r2SCAN+rVV10 predicts that the band of the bend of OH bonded to Si (mixed with the Si-O stretch of OH bonded to Si; motion of the slab's own bonds; the higher in wavenumber of 2 such; 3 modes per cell) at the reacting site before the step O-SiMe3* + Si2Cl6 → O-Si(SiCl3)Cl2* + SiMe3Cl (earlier: SiMe3(NMe2) binds at O-H and loses NMe2 as HNMe2; SiCl3 = trichlorosilyl) on α-cristobalite SiO2(101) with 4.9 single silanols per nm² (1.6 nm² cell) (remark: such values missed their lab check in r2SCAN+rVV10) has a harmonic wavenumber (intensity-weighted mean) of 981 cm-1.